WC gives rock-salt niobium monocarbide [Fm-3m] (remark: without LO-TO splitting) a top optical phonon of 535 cm-1. Experiment gives it a zone-centre TO phonon of 17 THz (zone-centre optical mode, TO and LO not distinguished).
LDA gives AlBNP [P3m1] (-1% biaxial strain in the (0001) plane) (remark: without LO-TO splitting) a top optical phonon of 877 cm-1.
SevenNet-0 (machine-learned potential) predicts that ordered InAl<sub>0.5</sub>Ga<sub>0.5</sub>O<sub>3</sub> [R3] (remark: without LO-TO splitting) has a top optical phonon of 626 cm-1.
MACE-MPA-0+D3(BJ) (machine-learned potential) gives ordered AlSb<sub>0.25</sub>P<sub>0.75</sub> [P-43m] (+2% axial strain in the [001] direction) (remark: without LO-TO splitting) a top optical phonon of 398 cm-1.
PET-OMat-S (machine-learned potential) predicts that Ta<sub>3</sub>Ag [Pm-3m] (remark: without LO-TO splitting) has a top optical phonon of 177 cm-1.
SevenNet-0 (machine-learned potential) predicts that ScHF [F-43m] (remark: without LO-TO splitting) has a top optical phonon of 542 cm-1.
EAM (force field) predicts that CoCu [P63/mmc] (remark: without LO-TO splitting) has a top optical phonon of 288 cm-1.
r2SCAN gives AlBSb2 [R3m] (remark: without LO-TO splitting) a top optical phonon of 554 cm-1.
PET-OMAD-S (machine-learned potential) gives ordered Sc<sub>0.875</sub>Al<sub>0.125</sub>N [Cmmm] (remark: without LO-TO splitting) a top optical phonon of 675 cm-1.
PET-OMat-S (machine-learned potential) predicts that PbSiBi<sub>2</sub> [R3m] (remark: without LO-TO splitting) has a top optical phonon of 215 cm-1.
PBE gives LaLuAl<sub>2</sub>O<sub>6</sub> [R32] (remark: without LO-TO splitting) a top optical phonon of 728 cm-1.
AM05 predicts that B2 CoGa [Pm-3m] (-1.2% axial strain in the [110] direction) (remark: without LO-TO splitting) has a top optical phonon of 249 cm-1.